crystal  system  method  remark  molecular adsorption energy (negative if bound) [eV]
a-SiO2 (4.1 OH/nm²)  MoO2Cl2 adsorbed on a full inhibitor layer of benzotriazole (bound by benzotriazole + OH* → C6H4N3* + H2O; 2.1 per nm²), less one molecule per cell,, lateral cell area: 1.45 nm²  ωB97M-V//r2SCAN+rVV10  not checked against measurements; a better pose may have been missed; one patch of a glass that a learned potential made; the reference layer relaxed to a lower form; the slab has a lower form  -0.93